Simulation summary

| Crystal | System | Theory | Remark | Result |
|---|---|---|---|---|
| oxygen at the coincidence interface joining Ru(0001) to β-Si3N4(0001) | areal solute density 1/1.58 nm⁻², commensurate 25:3 surface cells, θ = 30°, ε(Si3N4) = 2.6%, 2.6% | DFT-PBEsol | the same calculation in r2SCAN missed its lab check; an idealized interface, with no sites tried inside the Si3N4; the fracture surfaces are metastable; includes a transfer of charge that parted faces wouldn't have | Rice-Wang change in work of separation per solute atom, solute on the Si3N4 fracture surface (negative if embrittling) 0.94 eV |
| interstitial C at the Σ5 (310)[001] symmetric tilt grain boundary in L12 Al3Sc | one solute atom per 1.06 nm² | RPBE | not checked against measurements | Δ(2γ_int) per solute atom in the Rice-Wang model, solute at its most stable site on either fracture surface (negative = embrittling) -0.20 eV |
| Ti substituting for Sc at the coincidence interface of Al3Sc(111) with N-terminated WC-type TaN(0001) | one solute atom per 0.87 nm², matched at 1:4 surface cells, rotated by 0°, TaN strained by -1.6% and -1.6% | DFT-PBEsol | the same calculation in r2SCAN missed its lab check; an idealized interface, with no sites tried inside the TaN; the conductor would break within itself first; the fracture surfaces are metastable | Rice-Wang change in work of separation per solute atom, solute on the Al3Sc fracture surface (negative if embrittling) -0.23 eV |
| H at the coincidence boundary between Ru (0001) and trigonal α-quartz SiO2 (0001) terminated by O | areal solute density 1/0.82 nm⁻², commensurate 13:4 surface cells, θ = 13.9°, ε(SiO2) = -0.9%, -0.9% | DFT-PBEsol | the same calculation in r2SCAN missed its lab check; an idealized interface, with no sites tried inside the SiO2; includes a shift of the silica, which depends on the coverage; the fracture surfaces are metastable; the bare oxygen-rich face may have a lower form | ΔW_sep per solute atom (Rice-Wang), solute on the Ru fracture surface, negative for embrittlement 0.31 eV |
| atom of tungsten in place of silicon at the coincidence boundary between Si-terminated (111) CoSi2 and Ta-terminated (0001) TaN of the WC structure type | areal solute density 1/0.86 nm⁻², commensurate 7:12 surface cells, θ = 10.9°, ε(TaN) = -2.2%, -2.2% | RPBE | the same calculation in r2SCAN missed its lab check; an idealized interface, with no sites tried inside the TaN; may depend strongly on the coverage; the conductor would break within itself first | Rice-Wang change in work of separation per solute atom, solute on the CoSi2 fracture surface (negative if embrittling) 0.09 eV |
| C on the Si site at the tetragonal MoSi2(110)/Ru(0001) coincidence interface | areal solute density 1/1.24 nm⁻², commensurate 7:19 surface cells, θ = 4.2°, ε(Ru) = 1.6%, 1.3% | RPBE | the same calculation in r2SCAN missed its lab check; an idealized interface, with no sites tried inside the Ru; the conductor would break within itself first | ΔW_sep per solute atom (Rice-Wang), solute on the Ru fracture surface, negative for embrittlement -1.26 eV |
| Ag at the Σ9 (114)[1-10] symmetric tilt grain boundary in fcc Rh | one solute atom per 1.23 nm² | DFT-r2SCAN | only its sign was checked against measurements; the host has moments that may be an artifact; the fracture surfaces are metastable | Δ(2γ_int) per solute atom in the Rice-Wang model, solute at its most stable site on either fracture surface (negative = embrittling) -0.75 eV; change in ideal work of separation per area, solute in its most stable free-surface site on either side -0.10 J m-2 |
| S_Si at the coincidence interface of tetragonal MoSi2(110) with α-quartz SiO2(0001) terminated by O | areal solute density 1/1.59 nm⁻², commensurate 9:7 surface cells, θ = 19°, ε(SiO2) = 4.4%, 4% | RPBE | the same calculation in r2SCAN missed its lab check; an idealized interface, with no sites tried inside the SiO2; the partner has distorted; the conductor would break within itself first; the fracture surfaces are metastable; the bare oxygen-rich face may have a lower form | Rice-Wang change in work of separation per solute atom, solute on the MoSi2 fracture surface (negative if embrittling) -1.33 eV |
| Pd impurity at the fcc-Cu Σ13(510)[001] STGB | 0.98 nm² per solute atom | DFT-PBEsol | only its sign in r2SCAN was checked against measurements | Δ(2γ_int) per solute atom in the Rice-Wang model, solute at its most stable site on either fracture surface (negative = embrittling) 0.38 eV |
| P at the coincidence interface of Ir(111) with β-Si3N4(0001) | one solute atom per 1.60 nm², matched at 25:3 surface cells, rotated by 30°, Si3N4 strained by 3.2% and 3.2% | DFT-r2SCAN | this method missed its lab check; an idealized interface, with no sites tried inside the Si3N4; the fracture surfaces are metastable; includes a transfer of charge that parted faces wouldn't have | Rice-Wang change in work of separation per solute atom, solute on the Si3N4 fracture surface (negative if embrittling) 0.86 eV; areal change in work of separation caused by the solute (negative if embrittling), solute on the Si3N4 fracture surface 0.09 J m-2 |
| interstitial F at the coincidence interface of B20 CoSi(001) with two sheets of graphene | one solute atom per 0.77 nm², matched at 4:15 surface cells, rotated by 15°, graphene strained by 0.8% and -3% | rev-vdW-DF2 | the same calculation in r2SCAN missed its lab check; an idealized interface, with no sites tried inside the graphene; the interface was relaxed in a higher electronic state | Rice-Wang strengthening energy per solute atom (negative if embrittling) with the solute on the graphene fracture surface 2.22 eV |
| Ti at the coincidence interface of Ir(111) with Ti(0001) | areal solute density 1/1.02 nm⁻², commensurate 16:13 surface cells, θ = 13.9°, ε(Ti) = 2.7%, 2.7% | RPBE | the same calculation in r2SCAN missed its lab check; an idealized interface, with no sites tried inside the Ti; the interface's composition is only metastable; the conductor would break within itself first | ΔW_sep per solute atom (Rice-Wang), solute on the Ir fracture surface, negative for embrittlement -0.43 eV |
| Sn at the coincidence-lattice interface between Ir(111) and Si-terminated 3C-SiC(111) | areal solute density 1/0.77 nm⁻², commensurate 4:3 surface cells, θ = 30°, ε(SiC) = 1.9%, 1.9% | DFT-PBEsol | the same calculation in r2SCAN missed its lab check; an idealized interface, with no sites tried inside the SiC; the conductor would break within itself first | ΔW_sep per solute atom (Rice-Wang), solute on the Ir fracture surface, negative for embrittlement -1.42 eV |
| Ru substituting for Co at the Σ9 (221)[1-10] symmetric tilt grain boundary in fluorite CoSi2 | one solute atom per 1.27 nm² | DFT-PBEsol | not checked against measurements; the fracture surfaces are metastable | Δ(2γ_int) per solute atom in the Rice-Wang model, solute at its most stable site on either fracture surface (negative = embrittling) -0.24 eV |
| Al substituting for Mo at the coincidence interface of tetragonal MoSi2(110) with N-terminated WC-type TaN(0001) | areal solute density 1/0.71 nm⁻², commensurate 4:9 surface cells, θ = 0.1°, ε(TaN) = 2.8%, 2.5% | DFT-PBEsol | the same calculation in r2SCAN missed its lab check; an idealized interface, with no sites tried inside the TaN; a lower, rearranged form isn't counted; the fracture surfaces are metastable | Rice-Wang change in work of separation per solute atom, solute on the TaN fracture surface (negative if embrittling) -1.88 eV |
| Cr at the bcc Mo Σ11 (113)[1-10] symmetric tilt boundary | 0.99 nm² per solute atom | RPBE | only its sign in r2SCAN was checked against measurements | Δ(2γ_int) per solute atom in the Rice-Wang model, solute at its most stable site on either fracture surface (negative = embrittling) 0.51 eV |
| Ti-site Al at the (101) twin boundary in the C54 phase of TiSi2 | boundary solute density of one atom per 0.80 nm², a, b and c assigned from shortest to longest axis | DFT-PBEsol | not checked against measurements | Δ(2γ_int) per solute atom in the Rice-Wang model, solute at its most stable site on either fracture surface (negative = embrittling) -1.50 eV |
| B at the Cu(111)/B1-TaN(111) CSL interface (Ta termination) | areal solute density 1/0.72 nm⁻², commensurate 13:9 surface cells, θ = 13.9°, ε(TaN) = -2.3%, -2.3% | DFT-PBEsol | the same calculation in r2SCAN missed its lab check; an idealized interface, with no sites tried inside the TaN; the partner has distorted; the conductor would break within itself first | ΔW_sep per solute atom (Rice-Wang), solute on the Cu fracture surface, negative for embrittlement 1.44 eV |
| H segregant at the coincidence interface between Cu(111) and β-Si3N4(0001) | areal solute density 1/0.50 nm⁻², commensurate 9:1 surface cells, θ = 0°, ε(Si3N4) = -0.3%, -0.3% | DFT-r2SCAN | this method missed its lab check; an idealized interface, with no sites tried inside the Si3N4; may not be fully relaxed; the conductor would break within itself first; the fracture surfaces are metastable; holds only for this coverage, as the guest rebuilds the face; includes a transfer of charge that parted faces wouldn't have | Rice-Wang change in work of separation per solute atom, solute on the Si3N4 fracture surface (negative if embrittling) -1.20 eV; areal change in work of separation caused by the solute (negative if embrittling), solute on the Si3N4 fracture surface -0.39 J m-2 |
| As_Si at the coincidence-site-lattice interface between Si-terminated CoSi2(111) and bcc Ta(110) | areal solute density 1/1.22 nm⁻², commensurate 5:8 surface cells, θ = 24.7°, ε(Ta) = 0.5%, -1.5% | DFT-PBEsol | the same calculation in r2SCAN missed its lab check; an idealized interface, with no sites tried inside the Ta; the conductor would break within itself first | ΔW_sep per solute atom (Rice-Wang), solute on the Ta fracture surface, negative for embrittlement -0.84 eV |
| interfacial Zr in a coherent heterostructure of Cu(111) and two h-BN layers | areal solute density 1/0.66 nm⁻², commensurate 1:1 surface cells, θ = 0°, ε(BN) = 0.7%, 0.7% | rev-vdW-DF2 | the same calculation in r2SCAN missed its lab check; an idealized interface, with no sites tried inside the BN; includes a transfer of charge that parted faces wouldn't have | Rice-Wang change in work of separation per solute atom, solute on the BN fracture surface (negative if embrittling) 5.10 eV |
| P at the Cu(111)/bilayer graphene coincidence interface | interfacial area of 0.66 nm² per solute, 12:13 surface-cell matching, rotated 16.1°, strains of -1.5% and -1.5% applied to the graphene | RPBE+D4 | the same calculation in r2SCAN missed its lab check; an idealized interface, with no sites tried inside the graphene | ΔW_sep per solute atom (Rice-Wang), solute on the Cu fracture surface, negative for embrittlement -0.05 eV |
| Ru substituting for Al at the coincidence interface of Al-terminated θ-CuAl2(001) with two sheets of graphene | interfacial area of 1.08 nm² per solute, 3:20 surface-cell matching, rotated 15°, strains of 3.5% and -0.4% applied to the graphene | rev-vdW-DF2 | the same calculation in r2SCAN missed its lab check; an idealized interface, with no sites tried inside the graphene | Rice-Wang change in work of separation per solute atom, solute on the CuAl2 fracture surface (negative if embrittling) -0.08 eV |
| magnesium at the coincidence-lattice interface of rhodium (111) with the tantalum-terminated (0001) face of WC-type TaN | areal solute density 1/1.00 nm⁻², commensurate 16:13 surface cells, θ = 13.9°, ε(TaN) = 1.5%, 1.5% | DFT-r2SCAN | this method missed its lab check; an idealized interface, with no sites tried inside the TaN; the host has moments that may be an artifact; the conductor would break within itself first | ΔW_sep per solute atom (Rice-Wang), solute on the Rh fracture surface, negative for embrittlement -0.63 eV; ΔW_sep (solute on the Rh fracture surface) -0.10 J m-2 |
| Ni segregated to the coincidence interface between Cu(001) and TiN(001) | areal solute density 1/0.83 nm⁻², commensurate 13:9 surface cells, θ = 33.7°, ε(TiN) = 1.5%, 1.5% | DFT-PBEsol | the same calculation in r2SCAN missed its lab check; an idealized interface, with no sites tried inside the TiN | Rice-Wang change in work of separation per solute atom, solute on the TiN fracture surface (negative if embrittling) 1.80 eV |
| Cr-doped (20-21)[1-210] symmetric tilt GB in hcp Ru | 0.72 nm² per solute atom | RPBE | only its sign in r2SCAN was checked against measurements | Δ(2γ_int) per solute atom in the Rice-Wang model, solute at its most stable site on either fracture surface (negative = embrittling) -0.04 eV |
| Mg replacing Ni at the Σ5 (310) symmetric tilt boundary about [001] in fluorite-structured NiSi2 | 0.92 nm² per solute atom | DFT-PBEsol | not checked against measurements; may depend strongly on the coverage; the fracture surfaces are metastable; the cut leaves faces that lie above the crystal's plain ones | change in Griffith work of interfacial separation per solute atom (Rice-Wang, negative if embrittling), solute kept at the site where cleavage finds it -0.95 eV |
| tantalum at the Σ3 (111)[1-10] symmetric tilt grain boundary in fcc iridium | 0.77 nm² per solute atom | RPBE | only its sign in r2SCAN was checked against measurements | Δ(2γ_int) per solute atom in the Rice-Wang model, solute at its most stable site on either fracture surface (negative = embrittling) -0.29 eV |
| Co_Si at the coincidence-site interface between C54 TiSi2(001) and 3C-SiC(111) terminated by Si | one solute atom per 0.59 nm², matched at 3:7 surface cells, rotated by 10.7°, SiC strained by 1.6% and 1%, with a the shortest axis and c the longest | DFT-r2SCAN | this method missed its lab check; an idealized interface, with no sites tried inside the SiC | Rice-Wang change in work of separation per solute atom, solute on the TiSi2 fracture surface (negative if embrittling) 0.09 eV; areal change in work of separation caused by the solute (negative if embrittling), solute on the TiSi2 fracture surface 0.02 J m-2 |
| Ti at the coincidence interface of Rh(111) with two sheets of graphene | one solute atom per 0.81 nm², matched at 13:16 surface cells, rotated by 13.9°, graphene strained by -1.6% and -1.6% | RPBE+D4 | the same calculation in r2SCAN missed its lab check; an idealized interface, with no sites tried inside the graphene; its dispersion energy is unsure; its electronic state is unsure | Rice-Wang strengthening energy per solute atom (negative if embrittling) with the solute on the graphene fracture surface 6.43 eV |
| W-for-Ru substitution at the Σ5 (210)[001] symmetric tilt grain boundary in RuAl of CsCl type | 1.19 nm² per solute atom | DFT-PBEsol | not checked against measurements | Δ(2γ_int) per solute atom in the Rice-Wang model, solute at its most stable site on either fracture surface (negative = embrittling) -0.43 eV |
| Mn substituting for Mo at the coincidence interface of tetragonal MoSi2(110) with Si-terminated 3C-SiC(111) | one solute atom per 0.71 nm², matched at 4:9 surface cells, rotated by 0.1°, SiC strained by -2% and -2.3% | DFT-r2SCAN | this method missed its lab check; an idealized interface, with no sites tried inside the SiC | Rice-Wang change in work of separation per solute atom, solute on the MoSi2 fracture surface (negative if embrittling) -0.13 eV; areal change in work of separation caused by the solute (negative if embrittling), solute on the MoSi2 fracture surface -0.03 J m-2 |